First-principles data

At the r²SCAN on HSE06 geometries level, a complex of a nitrogen-on-oxygen antisite and an oxygen-site vacancy in sinoite (Si$_{2}$N$_{2}$O) (charge 0, spin 1/2, about Cs symmetry, nucleus: N with 3 Si at 1.72 to 1.75 Å, 2.62 Å from the atom with the most spin, mean of 2 alike) (remark: in a test radical the isotropic part was over 25% off the all-electron value) shows a ¹⁴N isotropic hyperfine coupling constant of 10.2 MHz and a dipolar hyperfine coupling T of ¹⁴N (A∥ = A$_{iso}$ + 2T) of 3.72 MHz. At the LAK on r²SCAN geometries level, an O atom (bonded to 1 Ga and 3 Zn; 3.14 Å from the defect) at an O vacancy holding one H (charge +1; as H on metal; the missing O was bonded to 1 In, 1 Ga and 1 Zn; nearest metals Zn at 1.9 Å, In at 2.1 Å, Ga at 2.7 Å, Zn at 3.4 Å and Zn at 3.4 Å) in amorphous InGaZnO4 of low density (5.53 g/cm³) (remark: such values missed their lab check; a learned potential made the glass; includes a lasting rearrangement of the glass) shows a ¹⁷O quadrupolar coupling constant C_Q of -2.70 MHz. At the r²SCAN+rVV10 level, wurtzite Al0.75Sc0.25N with P on 2.08% of the anion sites (stress-free, one quasi-random Al36Sc12PN47 cell, single domain) (remark: not checked against measurements) shows an elastic constant C$_{11}$ of 326 GPa, an elastic constant C$_{12}$ of 149 GPa, an elastic constant C$_{13}$ of 125 GPa, an elastic constant C$_{33}$ of 249 GPa and an elastic constant C$_{44}$ of 104 GPa. According to RPBE, Mo at the (11-23)[1-100] symmetric tilt grain boundary in hcp Ru (one solute atom per 0.83 nm²) (remark: only its sign in r2SCAN was checked against measurements) has a Rice-Wang change in cleavage work per impurity atom (negative when embrittling), impurity left in place on cleavage of 0.29 eV. According to PBE0-D3(BJ)//ωB97X-D3(BJ), e + CoCl$_{2}$(NH$_{2}$) → Cl + CoCl(NH$_{2}$)+ + 2e (dissociative ionization, gas phase) (remark: not checked against measurements; a ground state's spin is unsure) has a 0 K thermochemical limit for the reaction of 11.43 eV. According to r²SCAN+rVV10, the reaction C5H15N2Si* + H* → CH4 + C4H12N2Si* at a full inhibitor layer of tris(dimethylamino)(methyl)silane (bound by SiMe(NMe2)3 + H* → SiC5H15N2* + C2H7N; 1.8 per nm²) on amorphous Al2O3 with 7.2 OH per nm² (1.11 nm² cell) (remark: this method missed its lab check on layers' densities and losses; one patch of a glass that a learned potential made; the slab has a lower form) has a ΔE‡ of 1.65 eV, a heat of reaction at the DFT energy level (ΔE), to adsorbed products of -0.36 eV, a reaction energy with products at infinite separation of -0.14 eV and a by-product desorption energy of 0.22 eV. According to DD-r²SCAN, a substitutional platinum impurity at the silicon site in alpha-quartz SiO$_{2}$ (in its lowest form at each charge) (remark: a doubtful state; depends on the cell's size; not checked against measurements) has a relaxation volume (charge state -1, electron reservoir at the VBM) of 39.2 Å3 and a relaxation volume of the defect with charge -1, electron chemical potential at the CBM of 18.5 Å3. According to r²SCAN ΔSCF, an In atom (neighbours O at 2.18, 2.18, 2.19, 2.19 and 2.20 Å; H at 1.89 Å; nearest metal Ga at 2.97 Å; 1.89 Å from the defect) at an O vacancy holding two H (charge 0; as two H on metals; the missing O was bonded to 3 In; nearest metals In at 1.9 Å, In at 2.2 Å, In at 2.3 Å, Zn at 2.9 Å and Zn at 3.2 Å) in non-crystalline In–Ga–Zn oxide with [In]:[Ga]:[Zn] = 4:2:3 (remark: not checked against measurements; a learned potential made the glass) has an In 3d binding energy relative to the average for indium in the defect-free film of -0.10 eV. At the RPBE//PBE0-D3(BJ) level, the gas-phase reaction AlH2(CH3CH(CH3)O) → AlH2(CH3) + CH3CHO (remark: not checked against measurements) shows a reaction enthalpy Δ$_{r}$H at T = 298 K of 127.6 kJ/mol. According to r²SCAN+rVV10, a free-standing (010) film of 2 cation layers cut from polar orthorhombic (Pca21) Hf0.5Zr0.5O2 (polar axis c, Hf and Zr in alternate planes, with 2 × (O replaced by 2 F) on each face per 27 Å² cell) (remark: not checked against measurements; it may have no barrier to the lower form; only metastable) has a polar displacement at the film center normalized to the bulk value (along the bulk polar direction) of 99 %, an in-plane polar displacement of cations relative to anions at the film centre (magnitude) of 0.285 angstrom and a magnitude of the relative cation–anion displacement along the surface normal in the middle of the slab of 0.000 angstrom. At the HISS level, interstitial H in amorphous In-Zn oxide (In:Zn = 1:1) (162-atom sample no. 7) (remark: a learned potential made the glass; the activation energy is too high, to judge by measurements) shows a long-range diffusion barrier relative to the most stable site, q = +1 of 1.24 eV. At the r²SCAN level, H interstitial near the amorphous SiO$_{2}$/amorphous InGaZnO$_{4}$ interface (4.1 Å into the amorphous SiO2 from interface 2, bonded to 1 O at charge +1, bonded to 1 Si at charge -1) (remark: one site in one model; not converged with the cell's size; the same calculation in HSE06 missed its lab check) shows a U_eff (q = 0) of -2.22 eV. According to r²SCAN-D4/SMD//B3LYP-D4, aqueous Ge-H scission on germanium (Ge(GeH$_{3}$)$_{3}$-H cluster) with F⁻ as the etching species (3 further explicit waters, etchant at 1 mol/L, direct path with no adduct) (remark: this method missed its lab check; ωB97M-V's barriers for Ge and SiGe are far above those from measured etch rates) has a maximum Gibbs energy rise from the reactants or any minimum to a later transition state at 25 °C of 157.9 kJ/mol and a log10 of the per-bond transition state theory rate in s⁻¹ at 25 °C in 1 M etchant of -14.9. At the r²SCAN on r²SCAN+rVV10 geometries level, the reaction As-Se + H2O → As-OH + H-Se of one molecule with one As-Se bond in amorphous As2Se3 (at one 2.5 Å bond picked as typical, with the attacked As bonded to 3 Se, and the leaving Se to 2 As at an angle of 88° to the bond) (remark: the same calculation in r2SCAN+rVV10 missed its lab check on reaction energies; a learned potential made the glass; the attacked bond doesn't fully break) shows a ΔE$_{r}$ with respect to the isolated gas molecule and the empty glass host (exothermic if < 0) of 0.97 eV. At the r²SCAN level, a substitutional copper impurity at the aluminum site in cubic Al$_{3}$Sc (Pm$\bar{3}$m, #221) (remark: not checked against measurements) shows an E$_{f}$ − E$_{f}$,min for Cu sites, Al-rich limit bounded by zero native defect formation energy of 0.00 eV, an E$_{f}$ − E$_{f}$,min for Cu sites, Sc-rich limit bounded by zero native defect formation energy of 0.00 eV and a ΔE$_{f}$ relative to the most stable Cu site (midpoint chemical potentials) of 0.00 eV. At the TASK on r²SCAN+rVV10 geometries level, a P4mm BaTiO$_{3}$(001) ferroelectric capacitor with RuO$_{2}$-terminated SrRuO$_{3}$(001) top and bottom electrodes in short circuit (17 cation planes thick, ending in BaO, cubic perovskite SrRuO3 strained to fit the film, abrupt single-domain model, with La in place of all the outermost cations at its top interface, polarized away from the top interface) (remark: the same calculation in HSE06 missed its lab check; sensitive to spin; a band edge is near the Fermi level in r2SCAN+rVV10, so carriers may spill into the film) shows an E$_{C}$ − E$_{F}$ at the interface that the polarisation points away from of 0.52 eV, an n-type Schottky barrier with polarisation pointing towards the interface of 0.26 eV, a Φ$_{p}$ (P pointing away from the interface) of 2.10 eV and a hole barrier Φ$_{h}$ at the interface with positive bound polarization charge of 2.36 eV. According to RPBE + Boltzmann transport with electron-phonon scattering, orthorhombic SrSn (Cmcm, #63) (axes c < a < b) (remark: the same calculation in r2SCAN missed its lab check) has a phonon-limited electrical resistivity along a at 295 K of 41.2 uOhm cm, an electrical resistivity due to phonon scattering at 295 K, current along b of 89.0 uOhm cm, a phonon-limited electrical resistivity along c at 295 K of 30.2 uOhm cm, a 295 K lattice-scattering resistivity ρ$_{ph}$ (harmonic mean over the three principal axes) of 43.7 uOhm cm and an electron mean free path λ at 295 K, from the ρλ product and the phonon-limited resistivity of 7.95 nm. According to RPBE//r²SCAN+rVV10, the reaction HBr(g) → Br(surface) + 1/2 H2(g) on Al(111) surface carrying 1.2 adsorbed bromine atoms per nm², with no termination before adsorption (0.83 nm² cell) (remark: r2SCAN+rVV10 missed its lab check) has an avg. reaction energy, zero to current coverage of -1.03 eV. At the rev-vdW-DF2 level, Ru/Si-terminated CsCl-structured RuSi(110) with adsorbed cyclo[CH$_{2}$CH$_{2}$CH$_{2}$CHCHCH] shows a net Bader charge of the adsorbate of -0.22 e, an adsorption-induced work function shift Δφ for a surface area of 0.97 nm² per adsorbate of -0.79 eV and a top harmonic vibrational frequency of the adsorbed species of 3040 cm⁻¹. According to r²SCAN, a complex of a substitutional silicon impurity at the zirconium site and a hydrogen interstitial in monoclinic ZrO$_{2}$ (charge +1) has a Zr Bader charge (one atom, 3.7 Å from the defect center) of 2.66 e, a Zr Bader charge (one atom, 4.0 Å from the defect center) of 2.66 e and an O Bader charge (one atom, 4.0 Å from the defect center) of -1.36 e. According to r²SCAN, wurtzite AlN co-doped with In (4.17% of cation sites) and Lu (4.17% of cation sites) (stress-free, one quasi-random Al44In2Lu2N48 cell, single domain) (remark: not checked against measurements) has a stress-form piezoelectric constant (e33) of 1.51 C/m2, a stress-form piezoelectric constant (e31) of -0.60 C/m2, a stress-form piezoelectric constant (e15) of -0.31 C/m2 and an effective thin-film piezoelectric coefficient e$_{31}$,f of -1.07 C/m2. According to a collision-limit estimate on r²SCAN-D4//PBE0-D3(BJ), the gas-phase reaction MoCl2(NH2)3 → MoCl2(NH2)2 + NH2 (remark: not checked against measurements) has a log10 of the upper-bound first-order rate constant (s⁻¹) in the high-pressure limit at 200 °C of -10.0, a log10 of the upper-bound first-order rate constant (s⁻¹) in the high-pressure limit at 300 °C of -4.8 and a log10 of the upper-bound first-order rate constant (s⁻¹) in the high-pressure limit at 400 °C of -1.2. At the PBE0-D3(BJ) level, the gas-phase reaction TiCp(OMe)3 → TiCpH(OMe)2 + HCHO (remark: not checked against measurements) shows a reaction enthalpy ΔH$_{r}$ at T = 298 K of 217.2 kJ/mol and a ΔS of reaction at T = 298 K and p = 1 bar of 147 J/(mol K). According to r²SCAN, substitutional Ti on the Al sublattice at an anti-phase boundary on (110) in cubic AlAs (F$\bar{4}$3m, #216) (after sliding sideways from the ideal structure, charge +1) (remark: not checked against measurements) has a segregation energy at the site closest to the fault plane (negative = bound) of 0.365 eV and a ΔE$_{seg}$ (most favorable site near the fault, negative = segregation favored) of -0.096 eV. At the HSE06-D3(BJ) on r²SCAN+rVV10 geometries level, a stack of 3 WSe$_{2}$ monolayers arranged AbA, BcB, CaC from bottom to top (sites lettered from the bottom, anions in capitals) (remark: not checked against measurements) shows an electrostatic potential jump from the vacuum below to the vacuum above of -88.9 mV and a P_2D (out of plane, positive upward) of -0.787 pC/m. According to r²SCAN, a complex of a substitutional niobium impurity at the tin site and a substitutional zinc impurity at the tin site in rutile SnO$_{2}$ (P4$_{2}$/mnm, #136) (charge -1, atom: O with 1 Nb at 1.87 Å, 1 Sn at 2.05 Å and 1 Zn at 2.32 Å, 1.9 Å from the defect) has a ground-state Bader charge of O of -1.18 e and a change in O Bader charge relative to the perfect crystal of 0.11 e. At the CCSD(T)//PBE0-D3(BJ) level, the gas-phase reaction TaCl5 → TaCl4 + Cl shows a reaction enthalpy Δ$_{r}$H at T = 298 K of 346.9 kJ/mol. According to rev-vdW-DF2, OH-covered Si-terminated CoSi$_{2}$(111) (1.12 nm² cell) (remark: not checked against measurements; the surface itself rearranges; lies above a mixture of thinner and denser layers in rev-vdW-DF2) has an average formation energy per adsorbate at a coverage of 11.7 nm⁻², relative to gas-phase H$_{2}$O and H$_{2}$ of -1.03 eV. According to r²SCAN on r²SCAN+rVV10 geometries, a surface Ni atom (bonded to 4 Si, and to C of the adsorbate; 0.1 Å below the adsorbate-free surface's top heavy atom) beside intact adsorbed CF on clean NiSi(010) surface (indexed in Pnma with b as the shortest axis) (coverage 0.89 per nm²) (remark: the thin slab distorts; the surface is metastable, as it has a lower form; a bond of the surface opens) has a ground-state Bader charge of Ni of -0.33 e and a final-state Bader charge of Ni, including the core-hole charge of 0.00 e. According to CCSD(T)//ωB97X-D3(BJ), gaseous InEt2Cl (name: chlorodiethylindium) (remark: not checked against measurements) has a first vertical ionization energy of 9.19 eV, an ionization energy (adiabatic) of 8.41 eV, an adiabatic electron affinity (AEA) of 0.88 eV and an anion vertical electron detachment energy (VEDE) of 1.75 eV. At the rev-vdW-DF2 level, the transition state for diffusion of H into the Ni-terminated δ-Ni2Si(100) surface (axes b < a < c, 1.9 H atoms/nm², between its most stable site up to 2.15 Å deep and that 2.15 to 4.3 Å deep) shows a maximum relaxation distance of any host atom of 0.38 angstrom and a host deformation energy of 0.35 eV. According to r²SCAN, a substitutional sulfur impurity at the oxygen site in c-In$_{2}$O$_{3}$ (charge +2) has a 2-atom average of the O net atomic charge (Bader) at 3.3 Å from the defect center of -1.27 e, an In Bader charge (one atom, 3.4 Å from the defect center) of 1.94 e, a 2-atom average of the O net atomic charge (Bader) at 3.4 Å from the defect center of -1.27 e, an In Bader charge (one atom, 3.5 Å from the defect center) of 1.93 e, an O Bader charge (one atom, 3.5 Å from the defect center) of -1.27 e and an O Bader charge (one atom, 3.9 Å from the defect center) of -1.26 e.